Simulation summary

LDA run on SrCaNb2O6 (Fm-3m, #225) finished: electronic density of states near the Fermi level (within about 0.2 eV) = 0.243 states/eV per atom
PBE run on Au3Ag2Cu2Al2 (P3m1, #156) finished: electronic density of states near the Fermi level (within about 0.2 eV) = 0.278 states/eV per atom
PBE run on tetragonal WSi2 (I4/mmm, #139), -2% (001) biaxial strain finished: electronic density of states near the Fermi level (within about 0.2 eV) = 0.101 states/eV per atom, E_strain = 18.68 meV per atom, average in-plane stress (σxx + σyy)/2 (tensile > 0) = -10.96 GPa
optB88-vdW run on ZrN (P63/mmc), +3% biaxial strain in the (0001) plane finished: electronic density of states near the Fermi level (within about 0.2 eV) = 0.248 states/eV per atom